Computed values

Sc2MnFeAu8 intermetallic (space group I4/mmm, no. 139) by r2SCAN+rVV10 => net magnetization 0.64 μB/atom
LaNiCu2 (space group R3m) by r²SCAN => lowest optical-branch frequency at the BZ center (negative for an imaginary mode) 62.07 cm⁻¹
PdIn intermetallic (space group P63/mmc, no. 194), lattice fixed to that of AuIn by HSE => lowest optical-branch frequency at the BZ center (negative for an imaginary mode) 91.22 cm⁻¹
RbNaTeBr4Cl2 (space group C2) by HLE16 => computed E_g 2.98 eV
Li2CaMgBr5Cl (space group P1, no. 1) by GGA-PBEsol => m_h* (harmonic average over directions) 1.152 m₀, G_H 13.44 GPa, VRH Young's modulus 34.79 GPa, highest phonon frequency at q = 0 for the cell used in the calculation 296.3 cm⁻¹, enthalpy of mixing ΔH_mix from the R3 end members Li2CaMgCl6 and Li2CaMgBr6 0.865 meV atom⁻¹, ν_VRH 0.294
Sb2Se (space group P4/nmm, no. 129) by rVV10 (remark: without LO-TO splitting) => highest phonon wavenumber at q = 0 (without LO–TO splitting) 142 cm⁻¹
Zr2Zn intermetallic (space group I4/mmm, no. 139) by OFR2 => atomic volume 19.9 Å^3/atom
zinc mercury telluride (Zn2Hg3Te5) (space group I-4m2, no. 119) by GGA-PBEsol => lowest optical-branch frequency at the BZ center (negative for an imaginary mode) 20.11 cm⁻¹
Cd4MgSeTe4 (space group I-4m2) by r²SCAN => lowest optical-branch frequency at the BZ center (negative for an imaginary mode) 30.24 cm⁻¹
GaAl3BP5 (space group R3m, no. 160), -1% equibiaxial strain in (0001) by r²SCAN (remark: doubtful) => ε(0) 10.1
LaAuS2 (space group Pmma) by HSE => transverse acoustic velocity v_T in polycrystalline form 1.975 km s⁻¹, θ_D^el 223.0 K
LaNi4Ga (space group Cmmm) by GGA-PBEsol => B_0 144 GPa
MnAu5 intermetallic (space group P-62m, no. 189), under an applied pressure of 3 GPa by HSE => density of electronic states g(E) within roughly 0.2 eV on either side of the Fermi level 0.262 states/eV per atom, near-E_F spin polarization -13.32 %, largest local spin magnetic moment μ_spin 4.590 μ_B
Hf4GeC3 (space group Pm-3m, no. 221) by PET-OMAD-S (machine-learned potential) => atomic volume 14.1 Å^3/atom
MgZrIrTl intermetallic (space group F-43m, no. 216) by CAM-B3LYP => computed E_g 3.16 eV
RuCu2 intermetallic (space group Cmcm, no. 63) by GGA-PBEsol => electron-phonon coupling strength λ 0.298, mean free path l_e of conduction electrons at 300 K 4.684 nm
CsRb2Na3Bi2 intermetallic (space group R-3m, no. 166) by revTPSS => ΔH_f -0.35 eV/atom
La2Zn2AsSbO2 (space group P4mm, no. 99) by HSE => computed min. direct gap 0.899 eV
Zn5S2Te3 (space group Imm2) by HSE => computed min. direct gap 1.857 eV
Si4GeSn3 (space group Amm2, no. 38) by HISS+SOC => atomic volume 25.1 Å^3/atom
Ti4ZnInN2 (space group P-6m2), -2% uniaxial strain along [1-100] by PET-MAD-S 1.6 (machine-learned potential) => atomic volume 13.5 Å^3/atom
NbPtCu4 intermetallic (space group F-43m, no. 216) by WC => ΔH_f -0.19 eV/atom
NaYAs2O7 (space group C2, no. 5), uniaxially strained by +2% along [100], zero transverse strain by DSH => computed E_g 8.03 eV
scandium gallium aluminum nitride (ScGaAl2N4) (space group P2/m, no. 10) by GGA-PBEsol => computed E_g 1.56 eV
C15 TaV2 (space group Fd-3m), +0.8% biaxial strain in the (111) plane by GGA-PBEsol => density of electronic states g(E) within roughly 0.2 eV on either side of the Fermi level 1.482 states/eV per atom, strain energy per atom 0.818 meV atom⁻¹, mean in-plane stress σ_∥ (positive = tensile) 1.363 GPa
scandium indium gallium nitride (Sc3In3Ga2N8) (space group P2/m, no. 10) by PET-OMat-S+D3(BJ) (machine-learned potential) => G_H 97.93 GPa, VRH Young's modulus 250.3 GPa, ν_VRH 0.278, longitudinal wave velocity of the polycrystalline aggregate 6.922 km s⁻¹, transverse acoustic velocity v_T in polycrystalline form 3.839 km s⁻¹, θ_D^el 565.4 K
indium gallium aluminum phosphide (In2Ga3AlP6) (space group Pmm2, no. 25), lattice fixed to that of In2Ga3AlAs6 by r²SCAN => average distance from each atom to its closest neighbor 2.484 angstrom, ⟨d_NN⟩ (P site, 4-fold coordination) 2.520 angstrom
strontium vanadium palladium selenide (SrV2PdSe8) (space group P-3, no. 147) by SOGGA11 (remark: doubtful: the gap is so narrow that the bands may be inverted) => m_h* (harmonic average over directions) 0.818 m₀
MnIrPtAu intermetallic (space group Pmmm, no. 47) by GGA-PBEsol (remark: not the ground state) => ΔH_f 0.01 eV/atom
Sc6AlSn (space group P4/mmm) by SCAN (remark: doubtful: it includes the strain energy of another functional's geometry) => ΔH_f -0.36 eV/atom
TaNbBi2 (space group Pmm2), +2% biaxial strain in the (010) plane by r²SCAN (remark: without LO-TO splitting) => highest phonon wavenumber at q = 0 (without LO–TO splitting) 200 cm⁻¹
GaAl3P3Sb (space group R3m, no. 160) by r2SCAN+D3(BJ) => m_h* (harmonic average over directions) 0.279 m₀